1. monoclinic HfO2 [P21/c], Cd on Hf's site, charge -1, spin 1/2, about C1 symmetry, nucleus: Hf with 7 O at 2.08 to 2.16 Å, 2.08 Å from the atom with the most spin: PBEsol on HSE06 geometries (remark: this charge is never the stable one; the isotropic part lacks core polarization) ¹⁷⁷Hf isotropic hyperfine parameter a_iso -17.1 MHz, axial part (A∥ − A_iso)/2 of the ¹⁷⁷Hf hyperfine tensor 0.33 MHz